Calculated properties

1. Hf1 O4 Zr1 [Pc, no. 7], N–N complex (N(O)–N(O)), polar orthorhombic phase, Hf and Zr in alternate (001) planes, charge +3, spin 1/2, on the O site with 2 Hf and 1 Zr at a mean 2.11 Å and the O site with 2 Hf and 2 Zr at a mean 2.19 Å, about C1 symmetry, nucleus: Zr with 5 O at 1.97 to 2.20 Å and 2 N at 2.26 to 2.42 Å, 2.42 Å from the atom with the most spin: PBEsol on HSE06 geometries (remark: the isotropic part is numerically unsure by about 3 MHz; the isotropic part lacks core polarization) isotropic ⁹¹Zr hyperfine coupling a 15.2 MHz
2. the reaction MoO2I2* → MoOI2* + O* on Mo(321) precovered with 5.4 Al per nm², 1.11 nm² cell: rev-vdW-DF2 Mo-O distance in the transition state (breaking bond) 2.67 Å, magnitude of the transition state's imaginary frequency (rigid slab) 37 cm-1, net Bader charge on the adsorbate in the transition state -3.39 e, zero-point correction to the forward barrier -0.02 eV
3. Rh substituted for a single top-layer Si atom at the Mo/Si-terminated (110) face of the tetragonal phase of MoSi₂: rev-vdW-DF2 height of Rh above the clean surface's top atoms 0.24 Å, displacement of Rh from the lattice site 0.24 Å, distance from Rh to the nearest Si 2.60 Å, distance from Rh to the nearest Mo 2.60 Å, Bader charge of Rh -0.51 e, largest displacement of a host atom 0.06 Å
4. beta-Ga₂O₃ [C2/m, no. 12], Rh at the Ga position, charge +2, spin 1, on the Ga site with 6 O at a mean 2.00 Å, about Cs symmetry, nucleus: O with 3 Ga at 1.92 to 2.10 Å and 1 Rh at 2.01 Å, 2.01 Å from the atom with the most spin, mean of 2 alike: DD-PBE0 on HSE06 geometries isotropic ¹⁷O hyperfine coupling a 0.34 MHz, axial ¹⁷O hyperfine coupling b (A∥ = a + 2b) -2.68 MHz, quadrupole coupling eQVzz/h of ¹⁷O -4.06 MHz, net spin on the atom (in its Voronoi cell) 0.011 electrons
5. isolated slab with 6 metal-atom layers built from bulk P21/c HfO₂ in the (-111) orientation, bare, doped with 1 N for O and 1 F for O per 44 Å² cell, dopants in the outermost cation layer: r2SCAN+rVV10 (remark: not checked against measurements) mean change on doping in the bond vectors of cation layer 1 (counted from the face near the dopants) 0.14 Å, mean change on doping in the bond vectors of cation layer 2 (counted from the face near the dopants) 0.04 Å, mean change on doping in the bond vectors of cation layer 3 (counted from the face near the dopants) 0.01 Å, mean change on doping in the bond vectors of cation layer 4 (counted from the face near the dopants) 0.00 Å, mean change on doping in the bond vectors of cation layer 5 (counted from the face near the dopants) 0.00 Å, mean change on doping in the bond vectors of cation layer 6 (counted from the face near the dopants) 0.00 Å
6. adsorbed Si₃H₈ reacting with adsorbed F to give adsorbed SiH₃SiH₂SiH₂ plus adsorbed HF on the ZrSi₂(021) surface (axes c < a < b) terminated by Si: harmonic transition-state theory on optB88-vdW//rev-vdW-DF2 (remark: the same calculation in rev-vdW-DF2 missed its lab check on barriers; the path may rise further; a lower path, on which other bonds change too, may exist; only an estimate, as no saddle converged) log10 of the backward rate constant in s⁻¹ (300 °C, per site at unit coverages) 8.4
7. Ge-Ge bond cleavage in GeH₂(GeH₃)-GeH₃ (a cluster model of germanium) by OH⁻ in aqueous solution, no further explicit waters, etchant at 1 mol/L, an alternative to the lowest path found, direct path with no adduct: r2SCAN-D4/SMD//B3LYP-D4 (remark: this method missed its lab check; with so few waters the barrier may be far off; ωB97M-V's barriers for Ge and SiGe are far above those from measured etch rates) Gibbs energy barrier at 25 °C (largest rise from the reactants or any minimum reached first) 61.0 kJ/mol
8. the gas-phase ligand exchange Ti(CH3)Cl3 + SiH2Cl2 → TiH(CH3)Cl2 + SiHCl3: r2SCAN-D4//ωB97X-D3(BJ) (remark: not checked against measurements) reaction enthalpy at 298 K 106.3 kJ/mol
9. fluorinated anatase TiO₂(101), with 10.3 F per nm², reaction Ti* + 4 F* + 3 SiH4(g) → Ti vacancy + TiH3F(g) + 3 SiH3F(g) at a top Ti atom (originally bonded to 4 O and 2 F), periodic surface cell, 1.16 nm² in area: rev-vdW-DF2//r2SCAN+rVV10 (remark: r2SCAN+rVV10 missed its lab check on which materials etch) overall reaction energy per atom removed 6.20 eV
10. amorphous Ga-Zn oxide (Ga:Zn = 2:1), O atom (bonded to 1 Ga and 2 Zn; 3.21 Å from the defect) at interstitial H (charge -1; as a hydroxyl; nearest metals Ga at 2.5 Å, Zn at 2.5 Å, Ga at 2.5 Å, Ga at 2.7 Å and Ga at 2.8 Å): r2SCAN meta-GGA (remark: such values missed their lab check; a learned potential made the glass; metals trap two of the electrons) quadrupole coupling C_Q of ¹⁷O 5.29 MHz, field-gradient asymmetry η 0.66
11. Al3 Pt2 [P-3m1, no. 164], free-standing 0.44 nm thick (10-10) film, 4-atomic-layer slab with two Al-terminated surfaces: r2SCAN meta-GGA (remark: this method missed its lab check on elements' work functions) work function 4.09 eV
12. hydrogen-terminated silicon (110) with one Si-H bond per top-layer atom, etch step (*Si)(*SiH)2Si• + PF5(g) → (*Si)(*SiH)2SiF + PF4(g) (the dangling bond taking F from PF5), simulation box with 1.25 nm² in-plane area: transition-state theory on HSE06-D3(BJ)//r2SCAN+rVV10 with a ωB97M-V cluster correction (remark: r2SCAN+rVV10 missed its lab check on barriers; semilocal DFT tends to lower or remove radicals' barriers) log10 of the rate of crossing the barrier in s⁻¹ (from the gas at 1 Torr, per free site, 25 °C) -7.2, log10 of the rate of crossing the barrier in s⁻¹ (from the gas at 1 Torr, per free site, 250 °C) -3.6, log10 of the rate of crossing the barrier in s⁻¹ (from the gas at 1 Torr, per free site, 600 °C) -1.4, log10 of the rate constant of crossing the barrier in s⁻¹ (from the adsorbed state, 25 °C) 3.0